A surface Al atom (bonded to 4 O, and to O of the adsorbate; 0.7 Å below the adsorbate-free surface's top heavy atom) beside intact adsorbed acetic acid on OH-terminated α-Al<sub>2</sub>O<sub>3</sub>(1-102) with terminal and bridging OH densities of 4.1 and 4.1 nm⁻², respectively (coverage 0.82 per nm²) was studied in r2SCAN ΔSCF on r2SCAN+rVV10 geometries (remark: a bond of the surface opens), where its Al 2p3/2 relative binding energy (substrate line set to zero) equals 0.76 eV, its Al 2p3/2 CLS in the initial-state approximation, relative to the substrate peak equals 0.39 eV and its final-state term of ΔE<sub>B</sub>(Al 2p3/2) relative to the substrate peak equals 0.37 eV.